Computed values

- nitrogen interstitial in the subsurface region of Ir(111), the most weakly bound atom of an adsorbed layer of 5.2 N atoms/nm² (3 per cell), with the others left on the surface, most stable site 2.15 to 4.3 Å deep: rev-vdW-DF2 z(N) − z(top atoms of clean surface) -3.63 Å, N–Ir nearest-neighbour distance 1.91 Å, nearest-neighbor N–N distance between this atom and the rest of the layer 5.68 Å, N Bader charge -0.81 e
- one nitrogen atom incorporated on the rhodium sublattice of RhAl at 4.3 Å below the Al/Rh-terminated (110) face, N relaxes off the site: rev-vdW-DF2 z(N) − z(top atoms of clean surface) -3.44 Å, N displacement from the ideal lattice site 1.25 Å, N–Al nearest-neighbour distance 1.97 Å, N–Rh nearest-neighbour distance 2.09 Å, N Bader charge -2.03 e, greatest distance moved by a host atom 0.38 Å